First-principles data

[r2SCAN+U] Li2V(PO4)F2 (Pc), element: Li: energy above rivals once emptied of Li = 86 meV per atom